ZrSSe (space group P3̄m1), 2D form, N = 4 layers | PBE0@PBE | E_vac − E_CBM: 4.51 eV